Relaxed structures from a DFT study of interstitial O near the interface of amorphous HfO2 on amorphous Al2O3

They can include metastable forms and reference structures, such as a clean host or a free molecule. Learned potentials proposed many of the starting structures, and made any amorphous part.

A periodic cell (Al104Hf80O317, charge +2), relaxed in HSE06:
501
Lattice="11 11 0 -11 11 0 0 0 23.3476" pbc="T T T"
Al 3.293 7.161 0.011
Al 3.315 18.159 0.006
O 0.741 4.521 0.126
Hf 0.046 6.554 0.215
O 0.761 15.516 0.165
Hf 0.052 17.551 0.237
Hf 1.191 20.496 0.309
Hf 1.174 9.491 0.363
Hf -6.321 13.288 0.393
O -1.34 3.096 0.495
O 3.741 5.455 0.521
O -8.603 11.181 0.5
Hf 4.695 13.32 0.461
O -1.324 14.073 0.52
O 3.763 16.453 0.524
O -3.843 7.276 0.613
O 7.127 7.271 0.595
O 2.407 11.159 0.561
Hf -2.834 12.844 0.798
Hf 8.161 12.858 0.802
Hf -6.469 9.99 0.941
Hf 4.51 9.991 0.95
O -0.9 8.261 1.145
Hf -2.9 8.948 1.074
Hf 8.077 8.943 1.069
O 1.739 7.585 1.173
O 1.744 18.611 1.161
O -0.948 19.212 1.156
O -6.57 7.814 1.319
O 4.41 7.811 1.325
O -2.412 10.984 1.473
O 8.572 10.994 1.468
O 0.955 1.94 1.64
O -3.536 4.99 1.582
O -3.531 15.995 1.556
O 0.996 12.935 1.696
Hf 5.361 5.804 1.792
O -4.675 9.816 1.781
O 6.311 9.817 1.778
Hf -5.651 5.819 1.857
O -5.941 14.744 1.906
O -0.81 5.673 2.015
O -6.585 12.142 1.969
O 4.387 12.176 2.029
O 5.057 14.772 1.984
O -0.805 16.653 2.022
Hf 0.045 3.77 2.111
Hf 0.086 14.77 2.15
O 0.875 20.846 2.333
O 0.924 9.798 2.392
O -7.575 9.926 2.59
O -3.912 12.761 2.64
O 7.045 12.774 2.625
O 3.469 9.927 2.651
Hf -8.718 11.678 2.69
Hf 2.353 11.708 2.766
O 1.644 4.399 2.977
Hf 2.923 18.99 3.036
Hf 2.918 7.991 3.053
Hf -0.304 8.247 3.149
O 1.627 15.399 3.083
Hf -0.3 19.28 3.143
O -2.555 9.005 3.158
O 8.442 9.039 3.151
Hf -2.588 5.26 3.317
Hf -3.625 10.86 3.342
Hf 7.368 10.893 3.324
Hf -2.566 16.282 3.294
O 3.916 17.271 3.333
O 3.963 6.29 3.377
O -4.391 17.496 3.435
O -1.479 3.483 3.51
O -4.402 6.466 3.505
O -1.481 14.499 3.514
Hf -5.78 13.588 3.598
O 1.234 7.093 3.73
Hf 5.256 13.644 3.689
O 1.23 18.146 3.694
O -7.593 12.755 4.061
O -1.584 6.935 4.205
O 3.449 12.833 4.16
O -1.569 17.968 4.189
O -3.923 3.979 4.345
O -3.972 14.982 4.263
O -9.844 11.819 4.371
O 1.23 11.862 4.436
Hf 2.514 5.153 4.545
O -2.063 11.545 4.479
O 8.915 11.569 4.485
O -6.588 15.181 4.508
Hf 2.555 16.207 4.63
Hf -3.541 7.933 4.745
Hf 7.473 7.965 4.706
O -4.631 9.749 4.747
O 6.367 9.768 4.725
O 4.466 15.23 4.65
O -7.78 8.549 4.914
O 3.202 8.515 4.945
Hf -2.662 13.493 4.948
O -0.234 9.125 4.95
Hf 8.357 13.512 5.047
O -0.254 20.112 4.977
O -4.61 12.565 5.112
O 6.41 12.603 5.184
Hf -5.321 16.58 5.349
O 1.773 3.495 5.496
Hf -0.256 11.09 5.458
Hf 10.695 11.068 5.455
Hf -5.33 5.569 5.636
O 1.862 14.562 5.623
O -3.266 17.028 5.634
O -3.278 6.054 5.775
O 5.739 7.575 5.776
O -5.237 7.594 5.887
Hf -6.395 9.257 6.045
Hf 4.629 9.266 5.994
Hf -8.479 12.567 5.966
O 1.286 6.023 6.13
Hf -0.529 7.164 6.108
O -6.929 11.211 6.103
O 4.135 11.242 6.088
Hf 2.586 12.652 6.093
O 1.257 17.081 6.09
O -0.732 2.059 6.201
O -0.957 5.06 6.165
O -0.725 13.076 6.161
O -0.993 16.116 6.178
Hf -0.562 18.187 6.154
O -2.42 8.59 6.251
O 8.55 8.569 6.267
O 3.759 16.948 6.439
O 3.824 5.721 6.465
O -6.861 13.71 6.691
O -9.653 10.972 6.767
O 1.384 11.018 6.81
O -2.887 14.154 6.81
O -2.891 3.159 6.93
Hf 0.644 4.064 7.03
Hf -5.42 12.258 7.102
O 4.287 13.771 7.051
Hf 0.586 15.144 7.063
Hf 5.598 12.207 7.189
O -4.835 15.93 7.22
O 0.874 8.2 7.301
O 9.861 10.625 7.42
O -1.144 10.658 7.404
Hf -2.728 16.087 7.361
O 0.817 19.198 7.388
O -4.783 4.949 7.481
Hf -2.619 5.105 7.458
O -3.339 11.848 7.523
O 7.682 11.79 7.495
Hf 7.899 9.818 7.627
Hf -3.121 9.859 7.566
Hf 2.48 6.942 7.654
O -5.164 10.145 7.677
O 5.855 10.058 7.695
Hf 2.502 17.971 7.678
O 1.64 2.356 7.826
O 3.71 8.596 7.801
O -1.425 6.885 7.889
O -7.357 8.726 7.871
O 1.55 13.431 7.855
Hf -1.64 12.825 8.017
Hf -6.545 15.21 7.987
O -1.552 17.861 7.964
Hf -1.629 1.794 8.081
O 2.083 4.947 8.245
Hf 0.622 9.946 8.33
Hf 0.632 20.988 8.347
O 1.463 16.348 8.441
O -0.915 3.801 8.487
O -1.093 14.88 8.492
O -5.153 13.65 8.563
O 3.849 11.682 8.678
Hf 4.884 14.993 8.673
O -7.002 11.933 8.787
O 5.969 13.295 8.948
O 4.2 5.963 9.321
O 4.124 16.875 9.319
O -0.059 0.848 9.392
O -2.691 9.258 9.359
O 8.438 9.318 9.437
Hf 4.304 9.805 9.394
Hf -6.729 10.016 9.438
O 0.099 11.764 9.357
O -3.204 16.705 9.398
O -2.781 5.503 9.499
Hf 2.255 12.606 9.592
O 1.859 7.067 9.716
O 2.136 10.185 9.718
O -8.897 10.438 9.685
Hf -8.905 12.697 9.698
O 3.15 14.491 9.663
O -7.343 14.453 9.796
O -3.492 15.363 9.75
Hf -1.662 7.323 9.871
O -0.114 8.696 9.891
Hf -1.505 18.444 9.905
O 5.915 8.405 10.031
O -2.018 13.023 9.999
O 8.723 13.156 9.981
O 2.262 18.297 9.964
O 0.023 19.693 9.951
O -5.266 8.57 10.057
Hf 2.394 5.178 10.275
Hf 2.212 16.201 10.299
O -5.137 11.143 10.431
Hf -5.793 13.089 10.403
O -4.707 15.252 10.445
O 1.201 3.586 10.493
Hf -1.666 4.064 10.509
O 5.802 10.854 10.482
O 0.78 14.776 10.608
Hf -1.377 14.853 10.648
Hf -6.534 7.197 10.844
O 5.565 14.93 10.806
Hf 4.849 6.988 10.902
Hf 5.66 12.831 10.909
O -0.62 5.93 10.982
O 3.608 8.638 11.046
O -0.646 16.962 10.981
Hf 7.269 9.6 11.136
Hf -3.806 9.716 11.065
Hf 1.489 8.707 11.206
O -7.417 9.031 11.221
Hf -0.683 11.698 11.25
O -7.485 12.353 11.211
O 3.759 12.508 11.239
Hf -0.869 0.877 11.317
Hf 1.507 19.928 11.42
O -2.68 7.93 11.492
O -2.609 18.848 11.532
O 1.351 12.396 11.568
O 1.145 1.379 11.704
O -2.675 11.294 11.829
O 8.185 11.304 11.816
O 3.317 5.956 11.947
O -0.832 2.832 11.96
O -2.914 4.425 12.038
O -4.931 6.512 12.011
O 3.224 16.939 12.013
Al -4.635 4.758 12.101
O 0.091 10.023 12.122
O -0.768 13.537 12.129
O -4.727 17.256 12.146
O -0.089 21.103 12.113
Al 0.891 3.177 12.193
Al 0.924 14.103 12.246
O -2.649 15.276 12.18
Al -4.411 15.417 12.287
O -5.203 13.712 12.401
Al -0.277 6.2 12.723
O 1.128 7.35 12.735
Al 2.806 12.176 12.729
Al -0.268 17.207 12.734
Al -8.337 12.172 12.751
O 6.465 13.092 12.754
O 1.084 18.402 12.76
Al -3.573 7.356 12.941
O 0.693 4.759 13.045
O 6.829 9.012 13.027
O -4.242 9.13 12.963
Al -3.46 18.225 13.027
O 0.624 15.71 13.093
O -8.918 10.396 13.223
O 2.188 10.495 13.3
O 2.241 2.892 13.351
Al -2.638 12.24 13.374
Al 8.095 12.353 13.369
O 2.267 13.865 13.386
O -1.948 6.29 13.508
Al 2.785 6.596 13.587
O 4.325 11.602 13.615
O -6.815 11.665 13.623
O 9.843 11.825 13.613
O -1.884 17.276 13.593
Al 2.772 17.587 13.635
O -1.066 11.617 13.79
O -4.498 4.568 13.882
Al 0.442 10.603 13.924
Al -5.514 12.775 13.93
Al 0.304 21.685 13.864
Al -2.702 4.565 13.969
O -7.453 8.193 13.97
O 3.565 8.191 13.974
O -4.269 15.548 14.057
Al -2.497 15.503 14.103
O -4.111 11.652 14.2
Al 5.639 12.533 14.234
O -2.362 2.841 14.268
Al -7.425 10.027 14.257
Al 3.631 10.017 14.294
O -2.272 13.73 14.302
O 4.424 5.857 14.428
O 4.354 16.861 14.506
Al -4.226 9.87 14.571
O 7.036 11.451 14.556
Al 1.536 4.082 14.654
O -4.248 7.292 14.697
Al 6.845 9.676 14.68
Al 1.522 15.087 14.692
O 6.794 7.271 14.784
O 0.856 1.196 14.88
Al -0.775 2.148 14.908
O 1.989 5.831 15.036
Al -6.091 7.545 14.997
Al 4.915 7.521 15.011
O 0.918 12.184 14.974
Al -0.687 13.07 14.998
O 1.932 16.843 15.056
O -0.128 9.59 15.249
Al -5.596 15.63 15.172
Al 5.337 15.587 15.179
O -0.22 20.656 15.202
O -0.161 3.831 15.308
O -5.826 9.539 15.256
O 5.196 9.467 15.302
O -5.827 13.828 15.354
O -0.16 14.808 15.374
O -2.823 9.289 15.509
O 5.209 13.751 15.46
O 8.224 9.173 15.656
O -2.593 5.188 15.772
O -7.944 10.81 15.771
O 3.185 10.878 15.799
Al -2.832 7.372 15.856
O -2.504 16.177 15.877
Al -2.778 18.316 15.946
O 2.386 3.191 15.978
Al -8.815 12.346 16.03
O 2.432 14.227 15.999
Al 2.264 12.377 16.064
O -1.073 7.098 16.184
O -1.007 18.091 16.243
Al -1.665 10.404 16.349
O 9.624 12.221 16.291
Al -0.783 5.194 16.401
Al 9.315 10.42 16.375
O -1.337 12.195 16.373
Al 0.047 8.421 16.542
Al -0.72 16.199 16.496
Al 0.062 19.477 16.497
O 4.307 7.299 16.66
O -6.698 7.366 16.656
Al 2.279 6.255 16.787
Al 2.313 17.279 16.799
O -5.152 15.897 16.906
O 5.855 15.899 16.884
Al -6.672 10.336 16.999
Al 4.353 10.316 17.057
Al -5.5 13.403 17.113
O 1.63 18.936 17.138
O 1.63 7.915 17.162
Al 5.527 13.363 17.228
Al -3.361 4.658 17.308
O 0.702 5.529 17.31
O -5.688 11.735 17.342
O -3.751 13.861 17.326
O -3.657 7.228 17.449
O 7.255 13.849 17.372
Al -3.38 15.673 17.362
O 0.782 16.504 17.365
O 5.389 11.679 17.493
O -3.649 18.153 17.51
O -0.683 9.671 17.647
O -3.008 10.974 17.579
O 8.036 10.988 17.633
Al -2.511 12.648 17.572
Al 8.531 12.665 17.57
O -0.628 20.717 17.63
O -8.518 12.551 17.735
Al 2.534 3.384 17.767
Al -5.4 7.646 17.797
Al 5.6 7.596 17.808
O 2.567 12.577 17.764
Al 2.581 14.419 17.79
O -1.422 4.385 17.91
O 3.174 5.167 17.881
O 3.234 16.193 17.891
O 5.497 9.304 18.024
O -5.502 9.357 18.013
O -1.328 15.405 18.014
O -8.051 10.085 18.197
O 2.939 10.085 18.204
O -6.595 14.167 18.392
O 4.437 14.18 18.438
Al 4.878 4.974 18.454
Al 4.94 15.996 18.469
Al 2.113 8.663 18.694
Al -4.159 10.279 18.676
Al 6.798 10.319 18.668
Al 2.11 19.671 18.68
O 1.155 3.554 18.921
Al 0.153 5.061 18.995
O -3.389 5.152 19.037
O 1.229 14.541 18.968
Al 0.209 16.014 19.038
O -1.861 2.076 19.139
O -1.896 13.068 19.132
O -3.356 16.133 19.088
O -5.661 6.61 19.166
O 5.293 6.572 19.175
Al -3.005 7.005 19.242
Al -0.303 10.394 19.229
Al -8.324 11.519 19.243
Al -0.309 21.387 19.241
Al 2.696 11.522 19.263
Al -3.01 18.012 19.292
O -1.281 6.906 19.474
O -3.37 8.89 19.487
O 7.576 8.905 19.499
O -10.149 11.648 19.544
O 0.863 11.658 19.532
Al -2.187 3.866 19.572
Al -2.149 14.859 19.609
O -1.31 17.968 19.565
O 0.677 9.005 19.675
O 0.687 20.007 19.683
O 1.117 6.274 19.931
O 3.056 18.924 19.935
O 3.059 7.939 19.954
O 1.105 17.267 19.97
O -4.295 11.448 20.086
O 6.696 11.453 20.117
Al 0.989 2.322 20.174
Al 1.022 13.315 20.223
O -8.257 13.011 20.269
O 2.769 12.989 20.319
O -5.641 15.437 20.262
O 5.356 15.469 20.278
Al -0.005 7.565 20.435
O -1.54 10.806 20.386
O 9.447 10.803 20.389
Al -7.025 14.221 20.377
Al 3.982 14.229 20.399
O -0.737 4.262 20.522
O -7.224 10.656 20.528
O 3.795 10.652 20.537
Al -2.736 12.296 20.535
Al 8.262 12.301 20.528
Al 0.007 18.581 20.467
O -0.685 15.205 20.567
Al 2.683 6.327 20.767
Al 2.687 17.32 20.777
O -3.136 14.066 20.889
O 7.84 14.072 20.858
Al -5.267 6.122 20.98
Al 5.709 6.102 20.977
O -3.727 7.006 20.984
O -3.766 18.014 21.008
O 2.987 4.553 21.104
Al -7.022 8.9 21.127
O 2.981 15.544 21.124
Al -3.749 8.744 21.196
Al 7.224 8.761 21.208
Al 3.978 8.904 21.155
Al -5.718 11.315 21.234
Al 5.28 11.339 21.274
O -5.935 13.258 21.412
O 5.076 13.278 21.435
O -5.34 9.386 21.528
O 5.646 9.403 21.607
Al -4.61 14.502 21.635
Al 6.39 14.52 21.648
O -6.681 6.98 21.708
O 4.314 6.981 21.719
O 0.46 2.43 21.882
O 0.499 13.404 21.934
Al -1.451 10.642 22.128
Al 9.533 10.655 22.13
O 0.057 8.077 22.15
O 0.097 19.108 22.183
Al -0.638 3.886 22.323
O -2.517 12.021 22.309
O 8.472 12.039 22.309
O -4.603 5.13 22.408
O 1.931 6.355 22.413
O -2.606 9.325 22.422
O 8.389 9.33 22.427
Al -0.611 14.86 22.367
O -4.62 16.112 22.408
O 1.94 17.35 22.428
O -1.563 5.544 22.716
O -1.548 16.541 22.72
O -7.876 8.973 22.774
O 3.099 8.974 22.79
Al 2.496 4.572 22.877
O 0.074 10.945 22.906
O -10.931 10.965 22.882
Al 2.511 15.573 22.898
O -5.831 11.4 23.007
O 5.15 11.436 23.052
O 2.808 2.812 23.203
O 2.83 13.813 23.247
Al 1.324 1.566 23.25
Al -3.222 5.746 23.327
Al 1.363 12.56 23.306
O -4.382 13.725 23.291
O 6.621 13.759 23.309
Al -3.221 16.751 23.297

A periodic cell (Al104Hf80O317, charge +1, net moment 1 μB), relaxed in HSE06:
501
Lattice="11 11 0 -11 11 0 0 0 23.3476" pbc="T T T"
Al 3.308 7.168 0.011
Al 3.311 18.163 0.007
O 0.754 4.52 0.138
Hf 0.052 6.556 0.225
O 0.758 15.524 0.155
Hf 0.05 17.56 0.237
Hf 1.192 9.509 0.343
Hf 1.191 20.506 0.347
Hf -6.304 13.301 0.424
Hf 4.696 13.306 0.442
O -1.328 3.079 0.503
O 3.756 5.461 0.525
O -8.59 11.178 0.529
O 2.41 11.181 0.531
O -1.324 14.077 0.507
O 3.759 16.458 0.521
O -3.857 7.262 0.603
O 7.149 7.282 0.594
Hf -2.822 12.837 0.794
Hf 8.166 12.849 0.8
Hf -6.474 9.991 0.942
Hf 4.53 9.996 0.957
O -0.921 8.239 1.139
Hf -2.911 8.936 1.065
Hf 8.09 8.951 1.089
O 1.75 7.61 1.155
O 1.751 18.609 1.155
O -0.919 19.243 1.164
O -6.573 7.823 1.316
O 4.426 7.823 1.323
O -2.404 10.975 1.457
O 8.588 10.993 1.48
O -3.533 4.98 1.576
O -3.536 16.005 1.58
O 0.989 1.942 1.675
O 0.995 12.949 1.682
Hf 5.354 5.813 1.834
O -4.672 9.82 1.765
O 6.323 9.822 1.808
Hf -5.652 5.817 1.851
O -5.933 14.756 1.942
O -0.81 5.657 2.008
O -6.581 12.159 1.996
O 4.396 12.161 2.007
O 5.059 14.762 1.963
O -0.812 16.661 2.023
Hf 0.066 3.775 2.134
Hf 0.079 14.783 2.144
O 0.891 9.843 2.357
O 0.906 20.836 2.37
O -7.548 9.941 2.613
O 3.439 9.939 2.618
O -3.902 12.758 2.636
O 7.054 12.767 2.617
Hf -8.654 11.714 2.741
Hf 2.351 11.725 2.75
O 1.637 4.41 3.021
Hf 2.92 8.001 3.046
Hf 2.915 19.006 3.039
Hf -0.315 8.292 3.138
O -2.558 9.008 3.146
O 1.628 15.4 3.078
O 8.453 9.031 3.17
Hf -0.305 19.289 3.167
Hf -2.577 5.26 3.313
O 3.936 6.285 3.342
Hf -3.614 10.859 3.334
Hf -2.578 16.267 3.324
O 3.907 17.283 3.321
Hf 7.392 10.9 3.358
O -1.466 3.487 3.519
O -4.403 6.458 3.49
O -1.471 14.487 3.51
O -4.4 17.495 3.475
Hf -5.721 13.621 3.645
O 1.223 7.155 3.688
Hf 5.279 13.648 3.675
O 1.227 18.149 3.692
O -7.529 12.805 4.122
O 3.473 12.83 4.144
O -1.584 6.947 4.184
O -1.565 17.96 4.211
O -3.914 3.973 4.338
O -3.941 14.952 4.288
O -9.758 11.854 4.425
O 1.256 11.859 4.44
O -2.041 11.526 4.466
O 8.963 11.568 4.481
Hf 2.555 5.181 4.582
O -6.542 15.204 4.58
O 4.488 15.242 4.622
Hf 2.571 16.203 4.616
Hf -3.548 7.928 4.726
Hf 7.482 7.943 4.728
O -4.651 9.741 4.699
O 6.427 9.77 4.783
O -7.787 8.566 4.917
O 3.243 8.566 4.917
O -0.229 9.132 4.954
Hf -2.631 13.463 4.97
O -0.24 20.128 4.994
Hf 8.379 13.516 5.052
O -4.569 12.555 5.152
O 6.442 12.578 5.157
Hf -0.233 11.085 5.469
Hf 10.756 11.098 5.464
Hf -5.354 16.58 5.522
O 1.876 3.524 5.553
Hf -5.311 5.57 5.64
O 1.893 14.55 5.607
O -3.268 16.998 5.654
O -3.277 6.061 5.767
O 5.78 7.597 5.848
O -5.252 7.598 5.86
O 1.271 6.053 6.04
Hf -6.374 9.289 6.006
Hf 4.641 9.277 6.03
O -0.979 5.078 6.142
Hf -0.529 7.178 6.094
O -6.838 11.27 6.096
O 4.168 11.26 6.093
Hf -8.383 12.643 6.067
Hf 2.613 12.64 6.087
O -0.966 16.085 6.129
O 1.273 17.086 6.078
O -0.723 2.072 6.184
O -2.428 8.611 6.212
O -0.741 13.054 6.162
Hf -0.554 18.187 6.17
O -2.41 19.5 6.309
O 3.772 5.909 6.393
O 3.774 16.921 6.444
O -9.582 11.016 6.8
O 1.401 11.026 6.823
O -2.906 14.12 6.842
O -2.902 3.166 6.918
Hf 0.616 4.113 7.005
O -6.694 13.805 6.983
O 4.329 13.801 7.019
Hf 0.625 15.137 7.052
Hf -5.363 12.242 7.188
Hf 5.636 12.233 7.189
O 0.879 8.21 7.301
Hf -2.656 16.033 7.316
O -1.112 10.62 7.402
O 9.898 10.615 7.397
O -4.788 15.97 7.366
O 0.812 19.198 7.393
O -4.753 4.994 7.506
Hf -2.602 5.106 7.487
O 7.72 11.81 7.494
Hf 2.499 6.956 7.623
Hf -3.092 9.825 7.584
Hf 7.911 9.834 7.584
O -3.291 11.81 7.558
O -5.134 10.11 7.669
O 5.877 10.103 7.702
Hf 2.513 17.974 7.659
O 1.597 2.41 7.826
O -7.35 8.72 7.821
O 3.693 8.675 7.825
O 1.569 13.427 7.848
O -1.446 6.922 7.868
O -1.5 17.754 8.021
Hf -1.588 1.801 8.082
Hf -1.577 12.774 8.065
O -0.939 3.803 8.428
O 1.569 5.27 8.358
Hf 0.638 9.937 8.357
O -0.997 14.821 8.444
O 1.506 16.334 8.418
Hf 0.679 21.006 8.352
Hf -6.15 15.043 8.558
Hf 4.891 15.012 8.641
O -7.093 11.813 8.695
O 3.866 11.757 8.678
O 5.997 13.334 8.94
O -5.004 13.418 8.906
O 4.142 5.916 9.301
O 4.135 16.88 9.32
O -0.01 0.811 9.369
O -2.642 9.226 9.372
O 8.395 9.317 9.398
Hf -6.711 9.938 9.41
Hf 4.29 9.887 9.417
O 0.006 11.789 9.369
O -2.645 5.472 9.539
O -3.064 15.967 9.493
Hf 2.232 12.624 9.607
Hf -8.773 12.68 9.62
O -3.423 17.226 9.586
O 3.206 3.513 9.673
O 2.127 10.303 9.743
O -8.85 10.374 9.749
O 3.183 14.493 9.674
Hf -1.605 7.33 9.873
O 2.094 7.271 9.85
O -0.056 8.706 9.908
O 2.245 18.308 9.935
Hf -1.488 18.537 9.92
O -2.125 2.176 10.001
O -5.224 8.46 9.999
O 5.831 8.463 10.042
O -2.109 13.123 9.999
O 0.04 19.766 9.96
Hf 2.205 5.248 10.272
Hf 2.241 16.224 10.288
O -5.143 10.963 10.419
Hf -1.425 4.065 10.525
O 5.823 10.938 10.453
O 0.796 3.827 10.568
O 0.794 14.825 10.592
Hf -1.36 14.931 10.59
O -5.411 15.006 10.836
O 5.613 14.977 10.793
Hf -6.462 7.148 10.869
Hf 4.644 7.081 10.881
Hf -5.433 12.922 10.851
Hf 5.601 12.889 10.897
O -0.521 6.055 11.028
O -0.677 17.016 10.971
Hf -3.772 9.607 11.074
Hf 7.237 9.643 11.117
O 3.627 8.85 11.174
O -7.347 8.973 11.242
Hf -0.81 0.871 11.305
Hf 1.515 8.817 11.298
Hf -0.78 11.77 11.303
O -7.299 12.511 11.262
O 3.716 12.508 11.256
Hf 1.563 19.941 11.405
O -2.65 7.872 11.502
O 1.277 1.47 11.584
O 1.299 12.44 11.577
O -2.535 18.985 11.582
O -2.733 11.24 11.773
O 8.235 11.305 11.787
O 3.228 5.989 11.982
O -4.871 6.489 12.021
O 6.233 6.467 12.036
O -2.739 15.386 12.045
O 3.215 16.946 12.012
O -0.834 2.725 12.111
O -2.767 4.431 12.051
Al -4.495 4.746 12.061
O 0.016 10.076 12.116
O -0.804 13.65 12.105
Al -4.471 15.697 12.107
O -0.012 21.143 12.121
Al 0.87 3.201 12.231
Al 0.899 14.156 12.235
Al -8.27 12.228 12.739
Al 2.751 12.198 12.738
O -4.534 13.063 12.672
O 6.464 13.091 12.718
Al -0.295 17.244 12.729
Al -0.268 6.27 12.78
O 1.117 7.429 12.82
O 1.076 18.42 12.762
Al -3.534 7.322 12.979
O -4.196 9.083 12.996
O 6.796 9.089 13.019
Al -3.474 18.339 13.003
O 0.634 4.782 13.12
O 0.608 15.757 13.087
O -8.873 10.451 13.205
O 2.142 10.476 13.243
Al -2.876 12.301 13.317
Al 8.114 12.347 13.346
O 2.231 2.921 13.366
O 2.24 13.901 13.376
O -1.947 6.334 13.57
Al 2.746 6.617 13.62
O 4.265 11.639 13.648
O -1.94 17.301 13.558
Al 2.74 17.59 13.628
O -6.769 11.656 13.659
O -1.161 11.709 13.67
O 9.821 11.753 13.681
O -4.434 4.598 13.855
Al 0.357 10.649 13.885
Al -10.676 10.683 13.883
O -4.404 15.564 13.88
Al -2.645 4.547 13.973
O -7.493 8.192 13.994
O 3.544 8.202 14.001
Al -2.617 15.523 13.998
Al -5.375 12.546 14.18
Al 5.625 12.551 14.21
O -2.372 2.819 14.302
Al -7.427 10.022 14.265
Al 3.581 10.024 14.28
O -2.359 13.782 14.272
O 4.39 5.869 14.46
O -3.989 11.46 14.509
O 7.019 11.477 14.538
O 4.356 16.868 14.485
Al 1.515 4.093 14.686
O -4.264 7.302 14.74
O 6.764 7.299 14.75
Al -4.182 9.695 14.663
Al 6.821 9.715 14.684
Al 1.498 15.081 14.685
O 0.864 1.199 14.886
Al -0.784 2.122 14.919
O 0.858 12.191 14.904
Al -0.781 13.091 14.912
Al -6.126 7.535 15.017
Al 4.896 7.532 15.021
O 1.966 5.838 15.07
Al -5.618 15.609 15.136
Al 5.375 15.616 15.132
O 1.926 16.832 15.06
O -0.179 9.619 15.217
O -0.19 20.636 15.211
O -5.843 9.494 15.28
O 5.171 9.499 15.312
O -0.188 14.798 15.341
O -0.17 3.807 15.354
O -5.778 13.798 15.385
O 5.214 13.807 15.398
O -2.783 9.165 15.608
O 8.218 9.179 15.625
O -2.588 5.2 15.797
O -7.943 10.808 15.778
O 3.081 10.829 15.788
O -2.577 16.181 15.806
Al -2.8 7.286 15.88
Al -2.803 18.308 15.91
O 2.4 3.196 15.989
Al -8.81 12.348 16.038
Al 2.187 12.35 16.047
O 2.385 14.199 15.993
O -1.028 7.069 16.207
O -1.034 18.074 16.208
Al -1.685 10.397 16.347
O -1.371 12.194 16.315
O 9.637 12.209 16.321
Al -0.764 5.18 16.438
Al 9.317 10.414 16.357
Al -0.767 16.174 16.439
Al 0.048 8.441 16.511
Al 0.042 19.45 16.502
O -6.701 7.344 16.679
O 4.314 7.332 16.682
Al 2.272 6.254 16.81
Al 2.259 17.252 16.803
O -5.153 15.883 16.879
O 5.84 15.889 16.878
Al -6.67 10.31 17.001
Al 4.346 10.321 17.012
O 1.611 18.916 17.147
O 1.622 7.918 17.153
Al -5.498 13.398 17.156
Al 5.505 13.41 17.167
Al -3.376 4.669 17.332
O 0.723 5.5 17.347
O -5.704 11.726 17.333
O 5.311 11.736 17.344
Al -3.372 15.652 17.336
O 0.715 16.496 17.347
O -3.756 13.844 17.357
O 7.246 13.857 17.363
O -3.647 7.16 17.477
O -3.648 18.17 17.495
O -0.657 9.691 17.631
O -2.995 10.965 17.599
O 8.014 10.976 17.614
Al -2.498 12.641 17.558
Al 8.504 12.655 17.564
O -0.653 20.697 17.631
O -8.515 12.551 17.744
Al 2.537 3.389 17.78
Al -5.389 7.622 17.803
Al 5.61 7.628 17.817
O 2.484 12.556 17.752
Al 2.531 14.393 17.783
O -1.414 4.385 17.939
O 3.19 5.175 17.895
O -1.412 15.378 17.945
O 3.183 16.178 17.888
O -5.484 9.339 18.011
O 5.522 9.345 18.031
O -8.051 10.071 18.199
O 2.958 10.077 18.204
Al 4.9 4.985 18.449
O -6.592 14.17 18.41
O 4.401 14.175 18.413
Al 4.891 15.989 18.447
Al 2.116 8.662 18.684
Al -4.145 10.258 18.685
Al 6.867 10.26 18.702
Al 2.107 19.657 18.68
O 1.169 3.543 18.948
Al 0.158 5.043 19.025
O 1.169 14.546 18.955
Al 0.153 16.043 19.029
O -1.874 2.058 19.131
O -3.385 5.13 19.07
O -1.877 13.05 19.125
O -3.385 16.125 19.069
O -5.688 6.588 19.167
O 5.316 6.585 19.175
Al -0.305 10.382 19.229
Al -8.315 11.511 19.244
Al -0.307 21.382 19.233
Al -2.996 6.978 19.264
Al 2.687 11.514 19.252
Al -2.997 17.974 19.276
O -1.277 6.888 19.504
O -3.367 8.867 19.493
O 7.641 8.868 19.513
O -1.279 17.882 19.514
Al -2.182 3.845 19.581
O -10.141 11.636 19.552
O 0.858 11.637 19.556
Al -2.181 14.837 19.584
O 0.678 8.992 19.668
O 0.671 19.989 19.671
O 3.059 7.93 19.947
O 3.051 18.927 19.943
O 1.119 6.259 19.953
O 1.115 17.258 19.955
O -4.299 11.432 20.086
O 6.706 11.436 20.098
Al 1.006 2.308 20.197
Al 1.006 13.309 20.203
O -8.243 12.998 20.28
O 2.757 12.997 20.288
O -5.644 15.445 20.267
O 5.352 15.447 20.263
Al 0.005 7.559 20.445
O -1.549 10.786 20.381
O 9.453 10.793 20.389
Al -7.021 14.222 20.383
Al 3.977 14.222 20.385
O -0.731 4.229 20.54
O -7.215 10.651 20.527
O 3.789 10.654 20.537
Al -2.736 12.28 20.523
Al 8.266 12.289 20.53
O -0.734 15.224 20.547
Al 0.003 18.557 20.454
Al 2.691 6.32 20.774
Al 2.688 17.318 20.774
O -3.162 14.043 20.857
O 7.841 14.05 20.861
Al -5.277 6.101 20.972
Al 5.721 6.099 20.979
O -3.74 6.994 20.99
O -3.739 17.99 21.003
O 2.988 4.545 21.117
Al -7.022 8.898 21.134
Al 3.983 8.902 21.142
O 2.985 15.544 21.117
Al -3.756 8.731 21.201
Al 7.247 8.729 21.222
Al -5.718 11.319 21.244
Al 5.286 11.324 21.256
O -5.929 13.26 21.417
O 5.071 13.26 21.418
O -5.34 9.386 21.544
O 5.664 9.388 21.557
Al -4.61 14.5 21.639
Al 6.387 14.503 21.636
O -6.679 6.977 21.707
O 4.324 6.978 21.714
O 0.485 2.418 21.907
O 0.492 13.425 21.914
Al -1.454 10.635 22.125
Al 9.544 10.642 22.132
O 0.07 8.084 22.155
O 0.064 19.085 22.165
Al -0.623 3.875 22.343
O -2.517 12.018 22.299
O 8.48 12.024 22.309
O -4.604 5.111 22.398
O 1.943 6.356 22.42
O -2.607 9.316 22.418
O 8.395 9.325 22.438
Al -0.62 14.876 22.352
O -4.606 16.108 22.409
O 1.94 17.355 22.421
O -1.556 5.539 22.718
O -1.552 16.541 22.726
O -7.881 8.978 22.775
O 3.124 8.981 22.781
Al 2.508 4.577 22.89
O -10.928 10.954 22.896
O 0.074 10.954 22.887
Al 2.51 15.578 22.891
O -5.835 11.412 23.018
O 5.175 11.417 23.035
O -8.173 13.817 23.226
O 2.832 13.819 23.233
Al 1.351 1.571 23.284
Al -3.222 5.732 23.32
Al 1.356 12.575 23.289
O -4.37 13.73 23.298
O 6.622 13.742 23.297
Al -3.22 16.747 23.318
